tetragonal zirconium silicate (ZrSiO₄) (I4₁/amd, #141), P_Si–Hᵢ complex, ground-state configuration in each charge state / DD-r2SCAN (remark: not checked against measurements) / lowest principal value of the elastic dipole (positive if it expands the crystal) (charge -2, Fermi level at the valence band top): 4.9 eV / middle principal value of the elastic dipole (positive if it expands the crystal) (charge -2, Fermi level at the valence band top): 8.1 eV / highest principal value of the elastic dipole (positive if it expands the crystal) (charge -2, Fermi level at the valence band top): 27.5 eV
oxygen vacancy with an added hydrogen atom near the interface of orthorhombic Hf₀.₅Zr₀.₅O₂(100) deposited on amorphous SiO₂, at a depth of 5.9 Å in orthorhombic Hf₀.₅Zr₀.₅O₂, measured from interface 1 / DFT-r2SCAN (remark: one site in one model; a metastable level in HSE06; the same calculation in HSE06 missed its lab check) / transition level above valence band of orthorhombic Hf0.5Zr0.5O2 (+1/0): 4.05 eV / transition level above valence band of orthorhombic Hf0.5Zr0.5O2 (0/-1): 4.05 eV
SiO₂(101) (α-cristobalite, 4.9 single silanols/nm²), band of the Si-O stretch of O bonded to Ge and Si (mixed with the bend of OH bonded to Ge; Ge-O stretch of O bonded to Ge and Si; 2 modes per cell) at the reacting site before the step Ge-O-H* + Hf(NMe2)4 → Ge-O-Hf(NMe2)3* + HNMe2 (earlier: GeCl4 binds at O-H and loses Cl as HCl, then H2O replaces the grafted group's Cl with OH, releasing HCl (three times)), cell covering 1.6 square nanometres / DFT-PBEsol (remark: not checked against measurements; rough, from few k-points) / infrared intensity (per cell, summed over both in-plane directions): 330 km/mol
Ir(hfac)(CO)2 adsorbed on Ir(211) precovered with 7.7 O per nm², 1.82 nm² cell, hfac: hexafluoroacetylacetonate / RPBE//rev-vdW-DF2 (remark: the same calculation in rev-vdW-DF2 missed its lab check on clean surfaces; an adsorbed state may be short-lived; it binds differently on the clean surface) / change in adsorption energy from the clean surface (positive if weaker): 2.65 eV